LAK with a full core hole on r2SCAN geometries predicts that an O atom (neighbours Ga at 1.82 Å (which has 4 O), Zn at 1.88 Å (4 O), Zn at 1.97 Å (4 O)) in a-Ga-Zn-O (cation ratio Ga:Zn = 2:1) (sample 1, generated by quenching, no defect introduced, smeared by 1 eV, energy axis anchored to the peak position measured for ZnO) (remark: such values missed their lab check; a learned potential made the glass) has an O K-edge onset energy (σ = 0.25 Mb) of 531.86 eV, a center of gravity of the O K-edge absorption from 528 to 548 eV of 538.79 eV, an O K-edge XAS peak position (1st of 4 peaks) of 534.9 eV, an O K-edge absorption peak energy (2nd of 4 peaks) of 537.2 eV, a hν at O K-edge XAS peak 3 of 4 of 539.1 eV and an O K-edge NEXAFS peak position (4th of 4) of 542.6 eV.
LAK with a full core hole on r2SCAN geometries predicts that an O atom (neighbours In at 2.10 Å (which has 5 O), In at 2.12 Å (4 O), Zn at 2.18 Å (4 O), In at 2.27 Å (5 O); 2.89 Å from the defect) at an O vacancy (charge 0; the missing O was bonded to 3 In and 1 Zn; nearest metals In at 1.2 Å, In at 2.2 Å, In at 2.4 Å, Zn at 2.6 Å and In at 3.6 Å) in a-In-Zn-O (cation ratio In:Zn = 2:1) (broadening = 1 eV, energy calibrated to expt. ZnO peak) (remark: such values missed their lab check; a learned potential made the glass; it may ionize in a larger cell) has an O K-edge onset energy (σ = 0.25 Mb) of 531.34 eV, a center of gravity of the O K-edge absorption from 528 to 548 eV of 537.91 eV, an O K-edge XAS peak position (1st of 3 peaks) of 533.2 eV, an O K-edge absorption peak energy (2nd of 3 peaks) of 538.3 eV and a hν at O K-edge XAS peak 3 of 3 of 546.2 eV.
LAK with a full core hole on r2SCAN geometries gives an O atom (neighbours Ga at 1.83 Å (which has 4 O), Ga at 1.87 Å (4 O), Ga at 2.18 Å (6 O); 2.01 Å from the defect) at an O vacancy (charge +2; the missing O was bonded to 2 Ga and 1 Zn; nearest metals Zn at 1.6 Å, Ga at 2.2 Å, Ga at 2.6 Å, Zn at 3.2 Å and Ga at 3.3 Å) in a-Ga-Zn-O (cation ratio Ga:Zn = 1:1) (broadening = 1 eV, energy calibrated to expt. ZnO peak) (remark: such values missed their lab check; a learned potential made the glass; includes a lasting rearrangement of the glass) an O K-edge onset energy (σ = 0.25 Mb) of 532.19 eV, a center of gravity of the O K-edge absorption from 528 to 548 eV of 538.45 eV, an O K-edge XAS peak position (1st of 2 peaks) of 535.6 eV and an O K-edge absorption peak energy (2nd of 2 peaks) of 537.9 eV.
r2SCAN with half a core hole predicts that an O atom (neighbours Ga at 1.88 Å (which has 4 O), Zn at 1.95 Å (4 O), Zn at 1.99 Å (4 O)) in amorphous Ga-Zn oxide (Ga:Zn = 1:2) (defect-free, quenched sample 2, 1 eV broadening, energy scale calibrated to ZnO's measured peak) (remark: such values missed their lab check; a learned potential made the glass) has an O K-edge onset energy (σ = 0.25 Mb) of 531.92 eV, a center of gravity of the O K-edge absorption from 528 to 548 eV of 538.77 eV, an O K-edge XAS peak position (1st of 2 peaks) of 536.5 eV and an O K-edge absorption peak energy (2nd of 2 peaks) of 545.4 eV.
r2SCAN with a full core hole predicts that an O atom (neighbours Ga at 1.87 Å (which has 4 O), Ga at 1.88 Å (4 O), Ga at 1.97 Å (4 O)) in amorphous In-Ga oxide (In:Ga = 1:2) (defect-free, quenched sample 8, 1 eV broadening, energy scale calibrated to ZnO's measured peak) (remark: such values missed their lab check; a learned potential made the glass) has an O K-edge onset energy (σ = 0.25 Mb) of 533.09 eV, a center of gravity of the O K-edge absorption from 528 to 548 eV of 538.53 eV, an O K-edge XAS peak position (1st of 2 peaks) of 534.9 eV and an O K-edge absorption peak energy (2nd of 2 peaks) of 546.4 eV.
r2SCAN with a full core hole predicts that an O atom (neighbours Zn at 1.90 Å (which has 4 O), Ga at 1.92 Å (4 O), Zn at 1.96 Å (4 O), In at 2.27 Å (6 O); 2.8 Å from the defect) at an O vacancy (charge +2; the missing O was bonded to 2 In and 1 Zn; nearest metals Zn at 2.4 Å, Zn at 2.6 Å, In at 2.7 Å, In at 3.0 Å and In at 3.1 Å) in In-Ga-Zn oxide (amorphous, 2:1:3 metal atomic ratio) (broadening = 1 eV, energy calibrated to expt. ZnO peak) (remark: such values missed their lab check; a learned potential made the glass) has an O K-edge onset energy (σ = 0.25 Mb) of 532.21 eV, a center of gravity of the O K-edge absorption from 528 to 548 eV of 538.70 eV, an O K-edge XAS peak position (1st of 3 peaks) of 535.0 eV, an O K-edge absorption peak energy (2nd of 3 peaks) of 537.3 eV and a hν at O K-edge XAS peak 3 of 3 of 545.6 eV.
LAK with a full core hole on r2SCAN geometries predicts that an O atom (neighbours Zn at 1.94 Å (which has 4 O), Zn at 2.06 Å (4 O), In at 2.15 Å (5 O), In at 2.21 Å (5 O)) in In-Ga-Zn oxide (amorphous, 4:2:3 metal atomic ratio) (sample 5, generated by quenching, no defect introduced, smeared by 1 eV, energy axis anchored to the peak position measured for ZnO) (remark: such values missed their lab check; a learned potential made the glass) has an O K-edge onset energy (σ = 0.25 Mb) of 531.39 eV, a center of gravity of the O K-edge absorption from 528 to 548 eV of 538.52 eV, an O K-edge XAS peak position (1st of 5 peaks) of 533.7 eV, an O K-edge absorption peak energy (2nd of 5 peaks) of 535.3 eV, a hν at O K-edge XAS peak 3 of 5 of 537.5 eV and an O K-edge NEXAFS peak position (4th of 5) of 541.9 eV.
r2SCAN with a full core hole predicts that an O atom (neighbours Ga at 1.82 Å (which has 4 O), In at 2.13 Å (6 O), In at 2.31 Å (5 O); 2.36 Å from the defect) at an O vacancy (charge 0; the missing O was bonded to 2 Ga and 1 Zn; nearest metals Ga at 1.4 Å, Ga at 1.5 Å, Zn at 2.1 Å, Ga at 2.8 Å and Ga at 3.7 Å) in In-Ga-Zn oxide (amorphous, 2:1:1 metal atomic ratio) (broadening = 1 eV, energy calibrated to expt. ZnO peak) (remark: such values missed their lab check; a learned potential made the glass) has an O K-edge onset energy (σ = 0.25 Mb) of 531.97 eV, a center of gravity of the O K-edge absorption from 528 to 548 eV of 538.38 eV and an energy of the absorption maximum in the single-peaked O K-edge spectrum of 534.2 eV.
LAK with a full core hole on r2SCAN geometries predicts that an O atom (neighbours Zn at 1.94 Å (which has 4 O), Zn at 1.97 Å (5 O), Zn at 2.10 Å (5 O), In at 2.12 Å (6 O)) in amorphous In-Zn oxide (In:Zn = 1:5) (defect-free, quenched sample 2, 1 eV broadening, energy scale calibrated to ZnO's measured peak) (remark: such values missed their lab check; a learned potential made the glass) has an O K-edge onset energy (σ = 0.25 Mb) of 532.20 eV, a center of gravity of the O K-edge absorption from 528 to 548 eV of 538.47 eV, an O K-edge XAS peak position (1st of 2 peaks) of 534.6 eV and an O K-edge absorption peak energy (2nd of 2 peaks) of 536.5 eV.
LAK with a full core hole on r2SCAN geometries gives an O atom (neighbours Ga at 1.77 Å (which has 4 O), Ga at 1.79 Å (4 O); 2.09 Å from the defect) at an O vacancy (charge +2; the missing O was bonded to 3 Ga; nearest metals Ga at 1.6 Å, Ga at 2.2 Å, Ga at 2.6 Å, Ga at 3.3 Å and Ga at 3.4 Å) in a-Ga-Zn-O (cation ratio Ga:Zn = 5:1) (broadening = 1 eV, energy calibrated to expt. ZnO peak) (remark: such values missed their lab check; a learned potential made the glass; includes a lasting rearrangement of the glass) an O K-edge onset energy (σ = 0.25 Mb) of 531.43 eV, a center of gravity of the O K-edge absorption from 528 to 548 eV of 538.23 eV and an energy of the absorption maximum in the single-peaked O K-edge spectrum of 534.1 eV.
r2SCAN with half a core hole predicts that an O atom (neighbours Ga at 1.82 Å (which has 4 O), Ga at 1.84 Å (5 O), Ga at 2.34 Å (4 O); 2.8 Å from the defect) at an O vacancy (charge 0; the missing O was bonded to 3 Ga; nearest metals Ga at 1.7 Å, Ga at 1.7 Å, Ga at 2.1 Å, Ga at 3.1 Å and Ga at 3.2 Å) in amorphous-phase Ga₂O₃ (broadening = 1 eV, energy calibrated to expt. ZnO peak) (remark: such values missed their lab check; a learned potential made the glass) has an O K-edge onset energy (σ = 0.25 Mb) of 532.17 eV, a center of gravity of the O K-edge absorption from 528 to 548 eV of 538.61 eV, an O K-edge XAS peak position (1st of 3 peaks) of 534.6 eV, an O K-edge absorption peak energy (2nd of 3 peaks) of 537.2 eV and a hν at O K-edge XAS peak 3 of 3 of 540.0 eV.
r2SCAN with a full core hole predicts that an O atom (neighbours Ga at 1.85 Å (which has 4 O), Ga at 1.91 Å (4 O), Ga at 1.96 Å (4 O); 2.23 Å from the defect) at an O vacancy (charge +2; the missing O was bonded to 3 Ga; nearest metals Ga at 1.8 Å, Ga at 2.3 Å, Ga at 2.4 Å, Ga at 2.5 Å and In at 3.5 Å) in amorphous In-Ga oxide (In:Ga = 1:5) (1 eV broadening, energy scale calibrated to ZnO's measured peak) (remark: such values missed their lab check; a learned potential made the glass) has an O K-edge onset energy (σ = 0.25 Mb) of 532.98 eV, a center of gravity of the O K-edge absorption from 528 to 548 eV of 538.58 eV, an O K-edge XAS peak position (1st of 2 peaks) of 534.4 eV and an O K-edge absorption peak energy (2nd of 2 peaks) of 539.9 eV.